The (10-11) surface plane of CaSnTeO6 (P312, no. 149) was studied in r²SCAN+rVV10 (remark: may be polar), where its surface energy equals 1.33 J/m².
Within r2SCAN meta-GGA, the (011) surface plane of double perovskite Sr2CaUO6 is found to have a surface energy of 1.11 J/m².
The (10-1-2) surface plane of Y7ScCr8Te8O48 (P-1, no. 2) was studied in r²SCAN+U (remark: may be polar), where its surface energy equals 1.33 J/m².
Within r²SCAN+rVV10, the (111) surface plane of La2HgSb4 (P-4m2, no. 115) is found to have a surface energy of 0.82 J/m².
The (230) surface plane of Cd4OS3 (Pmn21, no. 31) was studied in r2SCAN meta-GGA, where its surface energy equals 0.48 J/m².
Within r²SCAN+rVV10, the (10-12) surface of ZrNbGa (P63/mmc) is found to have a surface energy of 2.34 J/m².
Within r²SCAN+rVV10, the (021) surface plane of K2C2O4 (Pbam, no. 55) is found to have a surface energy of 0.36 J/m².
The (110) surface plane of HfCoSn (F-43m, no. 216) (non-spin-polarized) was studied in r2SCAN meta-GGA, where its surface energy equals 1.68 J/m².
Within r2SCAN meta-GGA, the (130) surface of MgPdZn (Cmcm) is found to have a surface energy of 1.02 J/m².
The (010) surface of AgGa15Ge4Sb8Te4 (Cm) was studied in r²SCAN+rVV10, where its surface energy equals 0.67 J/m².
Within r2SCAN meta-GGA, the (110) surface plane of Re3Fe (I4/mmm, no. 139) is found to have a surface energy of 3.29 J/m².
The (100) surface plane of ordered Hf0.5Zr0.5Ru (Fm-3m, no. 225) was studied in r2SCAN meta-GGA, where its surface energy equals 2.54 J/m².
Within r²SCAN+rVV10, the (331) surface plane of NaNdPt4 (F-43m, no. 216) is found to have a surface energy of 1.79 J/m².
Within r²SCAN+rVV10, the (33-1) surface plane of Hg2CdSe3 (Cc, no. 9) is found to have a surface energy of 0.36 J/m².
The (011) surface plane of TiCuAl (Amm2, no. 38) was studied in r2SCAN meta-GGA, where its surface energy equals 1.90 J/m².
The (210) surface of cubic PbTiO3 (Pm-3m) was studied in r2SCAN meta-GGA, where its surface energy equals 0.84 J/m².
The (100) surface plane of Cd31MoSe32 (Pm-3m, no. 221) was studied in r2SCAN meta-GGA, where its surface energy equals 0.33 J/m².
Within r²SCAN+rVV10, the (101) surface of P4O6 (P21/m) is found to have a surface energy of 0.15 J/m².
Within RPBE, the (10-14) surface plane of Pd3S2 (R32, no. 155) is found to have a surface energy of 0.32 J/m².
Within r2SCAN meta-GGA, the (02-3) surface of Fe2Co13 (P-1) is found to have a surface energy of 2.42 J/m².
The (11-1) surface plane of Ca2GaSbO6 (P21/c, no. 14) was studied in r2SCAN meta-GGA, where its surface energy equals 1.46 J/m².
Within r2SCAN meta-GGA, the (100) surface of ScRhGe (Pnma) is found to have a surface energy of 1.82 J/m².
The (01-11) surface of hexagonal Sb2Te (P-3m1) was studied in r²SCAN+D4, where its surface energy equals 0.43 J/m².
The (311) surface plane of TiMoRe2 (Fm-3m, no. 225) was studied in r²SCAN+rVV10, where its surface energy equals 3.99 J/m².
Within r²SCAN+rVV10, the (001) surface plane of Sc4Te4Se (C2/m, no. 12) is found to have a surface energy of 0.45 J/m².
Within r2SCAN meta-GGA, the (0001) surface plane of takedaite (Ca3(BO3)2) is found to have a surface energy of 0.68 J/m².
Within DFT-LDA, the (010) surface plane of Nb5Ge (Cmmm, no. 65) is found to have a surface energy of 2.01 J/m².
Within r2SCAN meta-GGA, the (201) surface plane of Rb2Mo3O10 (C2/c, no. 15) is found to have a surface energy of 0.30 J/m².
The (120) surface plane of AgMg2InSe4 (Pmn21, no. 31) was studied in r²SCAN+rVV10, where its surface energy equals 0.52 J/m².
Within r2SCAN meta-GGA, the (101) surface plane of HfNbGe (Pnma, no. 62) is found to have a surface energy of 2.18 J/m².
Within r2SCAN meta-GGA, the (331) surface plane of Sc2PdIn (Fm-3m, no. 225) is found to have a surface energy of 1.14 J/m².
Within r2SCAN meta-GGA, the (212) surface plane of TmPt2Cu (P4/mmm, no. 123) is found to have a surface energy of 1.66 J/m².